Simulation summary

| crystal | symmetry | system | method | remark | result |
|---|---|---|---|---|---|
| amorphous In-Ga oxide (In:Ga = 2:1) | - | O atom (bonded to 2 In and 1 Ga; to 3 In and 1 Ga without the defect; 3.79 Å from the defect) at an O vacancy holding one H (charge +1; as H on metal; the missing O was bonded to 4 In; nearest metals In at 2.0 Å, In at 2.3 Å, In at 2.4 Å, In at 2.5 Å and In at 3.3 Å) | HSE06 on r2SCAN geometries | such values missed their lab check; a learned potential made the glass; includes a lasting rearrangement of the glass | electric quadrupole coupling constant C_Q of the O-17 nucleus 5.46 MHz |
| N substituting for O at the 180° domain wall on (010) in ferroelectric orthorhombic (Pca2_1) HfO₂ | - | with the tetragonal pattern kept and the polar layers in register, at -2% biaxial strain across the polar axis, charge -1, defect at (0.25, 0.75, 0.25) of the non-polar parent's cell, 3-fold O site, one defect per 52 Å² of wall, wall moving with oxygen staying in its cation tetrahedron | HSE06 on r2SCAN+rVV10 geometries | not checked against measurements; the wall slides freely from some places; uncorrected for its images' field, which can attract the wall | overall migration barrier of the domain wall past the defect in the easier direction 0.540 eV; E_a for domain-wall motion past the defect (overall, hard direction) 0.541 eV |
| short-circuited Mo(110)/wurtzite Al₀.₆₇Sc₀.₃₃N(0001)/Mo(110) capacitor | - | 8 cation planes thick, ordered alloy with zigzag chains of the rarer cation, bcc Mo strained to fit the film, abrupt single-domain model, with Nb in place of the metal of the electrode's first plane at its top interface, polarized toward the top interface | PBEsol on r2SCAN+rVV10 geometries | not checked against measurements | top-interface electron Schottky barrier shift with respect to the unmodified interface -0.07 eV |
| amorphous In-Ga mixed oxide with a molar In-to-Ga ratio of 1:5 | - | Ga atom (bonded to 4 O; 3.38 Å from the defect) at an O vacancy (charge 0; the missing O was bonded to 1 In and 2 Ga; nearest metals Ga at 1.5 Å, In at 1.8 Å, Ga at 2.3 Å, Ga at 3.2 Å and Ga at 3.4 Å) | HSE06 on r2SCAN geometries | such values missed their lab check; a learned potential made the glass | ⁷¹Ga NMR quadrupolar coupling parameter C_Q 12.4 MHz |
| an N vacancy with added 2 H near the interface of Al2O3 on GaN(0001) | - | 6.2 Å into the GaN from interface 2, the N face, (000-1), of GaN against Al2O3 | HSE06 | one site in one model; this method missed its lab check | Fermi-contact term A_iso for Ga-69, atom of highest spin density, q = +2 1781.8 MHz |
| vapor-phase conversion of WH₂Cl₃ and SiH₄ into WH₃Cl₂ and SiH₃Cl by exchange of ligands | - | - | ωB97X-D3(BJ) | - | r(W–H) for the bond formed in the first product 1.68 angstrom; W-H Mayer BO (bond formed, product 1) 0.91; Hirshfeld partial charge on the W atom of the first product 0.41 e; new Si–Cl bond length in the second product 2.05 angstrom; Mayer bond order between the newly bonded Si and Cl atoms in the second product 1.13; charge on the silicon centre in the second product by Hirshfeld partitioning 0.34 e |
| molybdenum phosphide | P6̄m2, No. 187 | Si_P center, rich limits set by the pure elements or spontaneous vacancies, ignoring other compounds | r2SCAN | not checked against measurements | solution energy of Si under Mo-rich conditions, relative to bulk Si -0.61 eV; solution energy of Si under P-rich conditions, relative to bulk Si 0.80 eV |
| V_Ge near the SiO₂/Si₀.₇₅Ge₀.₂₅(110) interface with Si₀.₇₅Ge₀.₂₅ coherently strained to Si | - | 4.8 Å into the Si0.75Ge0.25 from interface 1, at a site bonded to 1 Ge + 3 Si | HISS | one site in one model; a nearby site is lower; a lower state of another sort isn't counted; the carrier is trapped on other atoms nearby; the same calculation in HSE06 missed its lab check | thermodynamic charge-state transition energy (0/-1) from the valence band top of Si₀.₇₅Ge₀.₂₅ 0.67 eV |